DFT results

[r2SCAN+rVV10] Ge(110) with a monolayer of H (one on each outermost Ge atom), etch step (*Ge)(*GeH)2Ge(OH) + H2O(g) + NH3(g) → (*Ge)(*GeH)Ge(OH)2 + *GeH2 + NH3(g) (H2O breaking the Ge-Ge chain bond, with NH3 as the proton's relay), 1.36 nm² supercell (remark: its k-points omit Γ, so the gap may be too wide): vacuum-referenced highest occupied eigenvalue of the slab prior to the step = -5.13 eV, slab conduction band minimum (CBM) including surface states, relative to vacuum, before reaction = -3.00 eV, slab HOMO energy vs. vacuum after reaction, with any gas-phase product removed = -5.10 eV
[r2SCAN with half a core hole] amorphous In-Zn-O with In:Zn = 1:2, O atom (neighbours Zn at 2.03 Å (which has 5 O), In at 2.09 Å (3 O), In at 2.11 Å (5 O), Zn at 2.14 Å (4 O); 2.93 Å from the defect) at an O vacancy (charge 0; the missing O was bonded to 3 In and 1 Zn; nearest metals In at 1.2 Å, Zn at 2.1 Å, In at 2.3 Å, In at 3.1 Å and In at 3.2 Å), broadened by 1 eV, energy scale aligned to the experimental peak of ZnO (remark: such values missed their lab check; a learned potential made the glass; the structure isn't a minimum in HSE06): O K-edge absorption onset at a cross section of 0.25 Mb = 531.05 eV, center of mass of the O K-edge XAS spectrum between 528 and 548 eV = 538.66 eV, 1st peak energy in O K-XANES (of 2 peaks) = 535.7 eV, position of the 2nd of 2 oxygen K-edge absorption peaks = 545.0 eV
[hybrid DFT (HSE06)] HfZrO4 in Pc, N on O's site next to N on O's site, polar orthorhombic phase, Hf and Zr in alternate (001) planes, charge +1, spin 1/2, on the O site with 1 Hf and 2 Zr at a mean 2.11 Å and the O site with 1 Hf and 2 Zr at a mean 2.11 Å, about C1 symmetry, nucleus: Zr with 5 O at 2.05 to 2.22 Å and 2 N at 2.06 to 2.20 Å, 2.06 Å from the atom with the most spin (remark: the isotropic part lacks core polarization): axial hyperfine parameter b of ⁹¹Zr (defined by A∥ = a + 2b) = -1.73 MHz
[RPBE ΔSCF on r2SCAN+rVV10 geometries] uncovered, distorted (100) face of TaN in its cubic phase, surface Ta atom (bonded to H and 5 N; 0.6 Å below the adsorbate-free surface's top heavy atom; one of 3 alike) beside intact adsorbed trisilylamine, surface coverage 0.65 nm⁻² (remark: its lab check passed, but had no case like this; the thin slab distorts; the surface is metastable, as it has a lower form; the slab is probably too thin, so it may be 0.4 eV off; at best metastable, as a reacted form is lower; a bond of the surface opens): Ta 4f7/2 CLS relative to the substrate component = -0.35 eV
[hybrid DFT (HSE06)] MgO, Ti-for-Mg substitution paired with a Mg-site vacancy, charge -1, spin 1/2, about Cs symmetry, nucleus: Ti with 6 O at 1.95 to 2.17 Å, part of the defect and with the most spin (remark: transition-metal guests' couplings missed their lab check; much of the isotropic part may be the PAW potential's error; the orbital term is left out, and may be large): ⁴⁷Ti isotropic hyperfine coupling constant = 44.3 MHz
[r2SCAN+rVV10] lone Al atom adsorbed on Cu(111) with both in-plane lattice constants expanded by 3%: nearest-neighbour distance to Cu at the preferred adsorption site = 2.40 Å, perpendicular height over the clean surface's highest atom, in the most favorable site = 1.83 Å, Bader charge at the preferred adsorption site = 0.86 e, absolute value of the Hirshfeld-projected spin moment on the adatom, most stable site = 0.00 μB, energy in the hcp hollow less that in the fcc hollow = 0.015 eV
[PBE0-D3(BJ)//ωB97X-D3(BJ)] gaseous Pd(NH2)(hfac), name: amido(hexafluoroacetylacetonato)palladium: ΔE(singlet → triplet) excluding zero-point energy = 0.28 eV
[DD-r2SCAN] rutile SnO2, Ti-for-Sn substitution, μ_tot(q = +1) = 1 μB, μ_tot(q = 0) = 0 μB (remark: from an extrapolated curve; such values missed their lab check): energy released on relaxing charge state +1 from the equilibrium geometry of charge state 0 to its own = 1.27 eV, Huang–Rhys factor on the q = +1 potential energy surface, starting from the q = 0 structure = 37
[optB88-vdW//rev-vdW-DF2] NiCl adsorbed on Si-terminated NiSi2(111) precovered with 6.1 I per nm², 1.15 nm² surface supercell (remark: the same calculation in rev-vdW-DF2 missed its lab check on clean surfaces; an adsorbed state may be short-lived): E_f [reference phases: Ni(s), HCl(g), H2(g)] = -0.88 eV, ΔΔE_ads vs. clean surface (positive = weaker binding) = 0.48 eV
[optB88-vdW//rev-vdW-DF2] reaction SiBr* + H* → HBr* + Si* on Si-terminated ZrSi2(021) (axes c < a < b) (remark: the same calculation in rev-vdW-DF2 missed its lab check; only an estimate, as no saddle converged): activation energy relative to the separately adsorbed reactants = 1.77 eV
[r2SCAN+rVV10 on rescaled r2SCAN geometries] Nb2N in P-31m, No. 162, O bound to the Nb vacancy, O coordination: 5 Nb + 2 N, incl. E_f of the Nb vacancy, μ_O from O2(g), μ_Nb from elemental Nb (remark: not checked against measurements): dissolution energy neglecting zero-point vibrations = -0.92 eV, ΔE_sol (with r2SCAN ZPE correction) = -0.88 eV
[r2SCAN+rVV10 on rev-vdW-DF2 geometries] clean gold (111) surface, ordered monolayer of the sulfonic acid C18H38O3S (R-SO3H → RSO3* + ½ H2, R = octadecyl), molecular coverage 4.58 nm⁻², 1 per periodic cell (remark: this kind of calculation missed its lab check; such changes were mostly too negative; without the herringbone reconstruction): ΔWF upon coating = -1.30 eV
[HSE06 ΔSCF on r2SCAN+rVV10 geometries] bare (-111) surface of monoclinic ZrO2, C atom (bonded to 2 C and F, and to Zr of the surface) of intact adsorbed hexafluorobutadiene, surface coverage 0.75 nm⁻² (remark: not checked against measurements; at best metastable, as a reacted form is lower): ΔEB(C 1s) relative to C(2 C, F) in gaseous C4F6 = -3.08 eV
[transition-state theory on r2SCAN+rVV10] one Ag adatom at the triangular-microfaceted B step of the Os(0001) surface (remark: this method missed its lab check on barriers): hop frequency per pathway along the bottom of the step at 25 °C = 390000 s⁻¹, hop frequency per pathway along the bottom of the step at 100 °C = 8.2e+06 s⁻¹, hop frequency per pathway along the bottom of the step at 250 °C = 2.6e+08 s⁻¹, hop frequency per pathway along the bottom of the step at 400 °C = 1.8e+09 s⁻¹
[HSE06 on r2SCAN geometries] amorphous In-Ga-Zn oxide (In:Ga:Zn = 1:2:1), In atom (neighbours O at 2.08, 2.16, 2.17, 2.23 and 2.27 Å; nearest metal Ga at 2.93 Å; 3.03 Å from the defect) at an O vacancy (charge +2; the missing O was bonded to 1 In, 1 Ga and 1 Zn; nearest metals Ga at 1.9 Å, Zn at 2.1 Å, In at 3.0 Å, In at 3.1 Å and In at 3.4 Å) (remark: such values missed their lab check, which had only other elements; a learned potential made the glass; the structure isn't a minimum in HSE06; includes a lasting rearrangement of the glass): quadrupole coupling constant C_Q of ¹¹⁵In = 322 MHz, asymmetry parameter η of the electric field gradient tensor = 0.61
[DFT-PBEsol] amorphous phase of Ta72C18N10, quenched from the melt (remark: a learned potential made the glass): characteristic distance from N to its nearest N neighbour = 3.38 Å, typical separation between each N atom and its closest C atom = 2.99 Å, typical separation between each N atom and its closest Ta atom = 2.07 Å, characteristic distance from C to its nearest C neighbour = 3.14 Å, typical separation between each C atom and its closest Ta atom = 2.12 Å, characteristic distance from Ta to its nearest Ta neighbour = 2.76 Å
[r2SCAN+rVV10] Cl/InP(110) (single adatom, bare surface) (remark: not checked against measurements): adsorption energy relative to the free atom (negative = bound) = -2.532 eV
[DFT (LDA)] rutile TiO2 with 1 Ti replaced by Ga and 1 interstitial lithium in a supercell of 16 formula units, minimum-energy configuration among those examined, no residual stress, sp. gr. Cm, rutile parent-cell axes (a ≤ b) (remark: the same calculation in PBEsol on the r2SCAN+rVV10 structure missed its lab check; the rutile cell can't hold a distortion that may lower it): optical dielectric constant ε_opt (E ∥ a) = 6.78, ion-clamped dielectric constant along b = 6.79, optical permittivity ε∞ along c = 8.14
[r2SCAN+rVV10] OH/H-terminated Si0.5Ge0.5(100) (OH on Si and H on Ge of each dimer, alternating sides along the row), N atom (in C8H26N4Sn; bonded to 2 C and Sn; accepting an H bond from O) of reacted Sn(NMe2)4 (turned into C8H26N4Sn (with H2 from the slab, on Ge)), surface coverage 0.82 nm⁻² (remark: one random arrangement of the alloy; other products may be lower): N–C bond length = 1.46 Å, N–Sn bond length = 2.12 Å, H···acceptor distance of the hydrogen bond accepted from O = 1.69 Å, height z (z = 0 at the top heavy atom of the adsorbate-free surface) = 2.0 Å
[RPBE] Ru in P63/mmc, No. 194, ordered alloy formed by replacing 1 out of every 16 Ru atoms with Ge, charge-neutral Ru15Ge cell with P-6m2 symmetry: mean a-axis lattice parameter in terms of the host cell = 2.740 Å, average c-axis length normalized to the host unit cell = 4.320 Å
[DFT (r2SCAN)] tetragonal P42/nmc HfO2 with Be substituting 3.12% of the cation sites and charge-compensating vacancies on 1.56% of the O sites, lattice-matched to the polar phase's (111) plane under 0% biaxial strain, own minimum-energy orientation, cation disorder from a single Hf31BeO63 SQS (remark: the same calculation in r2SCAN+rVV10 missed its lab check; the tetragonal cell is distorted, and is tetragonal only on average): total energy relative to the ferroelectric orthorhombic (Pca2_1) film = 26.9 meV per formula unit
[rev-vdW-DF2] clean tantalum (110) surface, ordered monolayer of the phosphonic acid C11H23O3P (R-PO(OH)2 → RPO3H* + ½ H2, R = undec-10-enyl), molecular coverage 4.35 nm⁻², 1 per periodic cell (remark: not checked against measurements): monolayer formation energy per molecule from the uncoated substrate and the vapor (negative values favorable) = -3.85 eV, ΔE_rxn per unit area (vs uncoated surface + gas, negative if exothermic) = -16.7 eV/nm², substrate work function before coating = 4.98 eV
[ωB97M-V/SMD//B3LYP-D4 with no outer waters] aqueous [Sn(C10H12N2O8)(H2O)2], square antiprismatic, singlet, ligand bound by 2 amine N and 4 carboxyl O; ligand, in any protonation state: ethylenediaminetetraacetate: IAO charge on Sn = 1.82 e, intrinsic atomic orbital charge on the ethylenediaminetetraacetate ligand = -2.14 e, average H2O ligand charge (IAO) = 0.16 e, highest IAO charge on any H atom = 0.433 e
[hybrid DFT (HSE06)] zinc-blende BP, Au-for-B substitution (remark: spin-orbit coupling matters here, and is left out; less sure for a partly filled d or f shell): charge-state transition level (0/+) referenced to the VBM = 0.54 eV, charge-state transition level (0/+) under the CBM = 1.42 eV, charge-state transition level (−/0) referenced to the VBM = 1.15 eV, charge-state transition level (−/0) under the CBM = 0.81 eV